First-principles data

HSE06 on r2SCAN geometries predicts that an extra Ni atom in organosilicate glass (SiCOH) with CH₂ as a quarter of its bridges (charge state q = +1, arithmetic mean over cells) (remark: not checked against measurements; the glass is a bond-switching model; an electronic state is unsure) has a barrier for 10 Å migration out of its deepest site of 0.86 eV.
r²SCAN predicts that the recoil ejection of TiF from the surface of fluorinated anatase TiO2(101), with 5.2 terminal F and 5.2 bridging F per nm² (outward kick normal to the surface on all of TiF including shared ligands, 5 Ti-O and 1 F-Ti bonds to the surface, Ti 2.80 Å below the highest atom, A = 1.16 nm², T = 0 K) (remark: not checked against measurements) has an energy required to fully detach neutral TiF without re-optimisation of either fragment of 18.45 eV.